## half-Heusler PtMgSb, (110) facet, 9.0 Å slab
GGA-PBE results
surface energy: 0.86 J/m2

## palladium platinum silicide (PdPtSi<sub>2</sub>) (space group Pmn2<sub>1</sub>)
GGA-PBE results
formation energy: -0.61 eV/atom

## Ni<sub>2</sub>CuSn intermetallic (space group Cmcm), (001) facet, 8.6 Å slab
revPBE results
density of states within about 0.2 eV of the Fermi level: 0.604 states/eV per atom

## Cr<sub>2</sub>Nb<sub>2</sub>CN (space group P2<sub>1</sub>/m), (010) facet, 4.6 Å slab
GGA-PBEsol results
remark: doubtful
density of states within about 0.2 eV of the Fermi level: 0.768 states/eV per atom
spin polarisation near the Fermi level: 29.54 %
largest spin moment on one atom: 1.928 μB